First-principles data

## CsInSn2Te6 in P1
r²SCAN results
volumetric mass density: 5.03 g/cc
decomposition energy ΔEd (compound minus competing phases): -15 meV per atom
E_coh per atom: 2.82 eV atom⁻¹

## Ni₂VSi in Fm3̄m, No. 225
r²SCAN results
volumetric mass density: 7.21 g/cc
decomposition energy ΔEd (compound minus competing phases): 139 meV per atom
E_coh per atom: 5.04 eV atom⁻¹
density of states at the Fermi energy: 0.68 per eV per atom

## Cs₂PdCl₂F₄ in I4/mmm, No. 139
HSE results
computed energy gap: 2.94 eV

## Cs₃SrTlPb₃ in C2/m, No. 12
r²SCAN results
mean atomic volume: 48.1 Å³/atom